DFT results

Q: What does PBEsol give for Co3FeV2 (C2, no. 5)?
A: The density of states within about 0.2 eV of the Fermi energy is 1.218 states/eV per atom, the spin polarization ratio near the Fermi energy is -27.03 % and the largest local spin magnetic moment μ_spin is 1.801 Bohr magnetons.

Task: estimate the HSE12s result for Al4MgCa (F-43m, no. 216).
Answer: density of states within about 0.2 eV of the Fermi energy 0.444 states/eV per atom

Q: What does r2SCAN give for Cu4Nb (I4/m, no. 87)?
A: The density of states within about 0.2 eV of the Fermi energy is 0.612 states/eV per atom, the C11 is 231.1 GPa, the C12 is 157.6 GPa, the C13 is 137.1 GPa, the C33 is 238.4 GPa and the C44 is 45.77 GPa.

Q: What does SOGGA11 give for ZnCuNiY (R3m, no. 160) (-1% strain applied along the [11-20] axis)?
A: The density of states within about 0.2 eV of the Fermi energy is 0.612 states/eV per atom, the ⟨v_F⟩ is 4.965 10⁵ m/s, the strain energy E_s is 0.633 meV/atom and the uniaxial stress σ (positive in tension) is -0.955 GPa.

Task: estimate the PBEsol result for V2TaHfC4 (C2/m, no. 12) (uniaxial ε_[100] = +4.5%, ε_⊥ = 0) (remark: doubtful: the average over energy may be far from the value at the Fermi level itself, and can even change the other way).
Answer: density of states within about 0.2 eV of the Fermi energy 0.409 states/eV per atom

Q: What does rev-vdW-DF2 give for AsSb5 (Cm, no. 8) ((001) biaxial strain, ε_∥ = -2.4%, ε_⊥ = 0)?
A: The density of states within about 0.2 eV of the Fermi energy is 0.198 states/eV per atom, the strain energy E_s is 8.316 meV/atom and the average of the two in-plane principal stresses (tension taken as positive) is -1.805 GPa.

Q: What does PBEsol give for Os4FeGa5 (P4/mmm)?
A: The density of states within about 0.2 eV of the Fermi energy is 0.840 states/eV per atom, the spin polarization ratio near the Fermi energy is -15.95 % and the largest local spin magnetic moment μ_spin is 1.038 Bohr magnetons.

Task: estimate the PBEsol+SOC result for Hf4Si2GeZn (P-6m2, no. 187).
Answer: density of states within about 0.2 eV of the Fermi energy 0.523 states/eV per atom

Q: What does r2SCAN+rVV10+SOC give for Sn2TaS6 (R-3, no. 148)?
A: The density of states within about 0.2 eV of the Fermi energy is 0.222 states/eV per atom.

Task: estimate the PBEsol result for Ni3Ru3Ge2Si2 (Cm, no. 8) (lattice parameters set to Co3Ni3Ge2Si2 values).
Answer: density of states within about 0.2 eV of the Fermi energy 0.607 states/eV per atom

Q: What does OFR2 give for Cr2TiW2N5 (P3m1)?
A: The density of states within about 0.2 eV of the Fermi energy is 0.512 states/eV per atom, the spin polarization ratio near the Fermi energy is 57.26 % and the largest local spin magnetic moment μ_spin is 1.389 Bohr magnetons.

Q: What does PBEsol give for Pb3FeMn2 (Cmmm, no. 65) (lattice parameters set to Mn2FeSn3 values)?
A: The density of states within about 0.2 eV of the Fermi energy is 0.532 states/eV per atom, the spin polarization ratio near the Fermi energy is -25.28 %, the largest local spin magnetic moment μ_spin is 2.247 Bohr magnetons and the orbital magnetic moment of the most magnetic element is 0.058 Bohr magnetons.

Task: estimate the rev-vdW-DF2 result for W2PtTe3Se3 (R3, no. 146).
Answer: density of states within about 0.2 eV of the Fermi energy 0.723 states/eV per atom

Task: estimate the LDA result for Co2Se (Cmcm, no. 63) (lattice parameters set to Co2Te values).
Answer: density of states within about 0.2 eV of the Fermi energy 0.915 states/eV per atom, spin polarization ratio near the Fermi energy 19.50 % and largest local spin magnetic moment μ_spin 1.228 Bohr magnetons

Task: estimate the SCAN result for InAu6Sr2 (Fm-3m, no. 225) (P = 1.5 GPa).
Answer: density of states within about 0.2 eV of the Fermi energy 0.219 states/eV per atom

Q: What does LDA give for SnCu4Sb (P4mm, no. 99)?
A: The density of states within about 0.2 eV of the Fermi energy is 0.278 states/eV per atom.